| Crystal | Space group | System | Method | Ideal tensile strength along a cube axis [GPa] | Tensile strain at the peak stress [%] |
|---|---|---|---|---|---|
| cubic WKO3 | Pm-3m, No. 221 | along: 1 0 0 | r2SCAN meta-GGA | 33.7 | 20 |
| La3Re3O11 | Pn-3 | along: 1 0 0 | r2SCAN meta-GGA | 19.5 | 15 |
| Cu2Be | Fd-3m | along: 1 0 0 | r2SCAN meta-GGA | 17.0 | 14 |
| cubic La2NaSb3O11 | Pn-3, No. 201 | along: 1 0 0 | r2SCAN meta-GGA | 20.4 | 16 |
| cubic WNaO3 | Pm-3m, No. 221 | along: 1 0 0 | r2SCAN meta-GGA | 35.7 | 20 |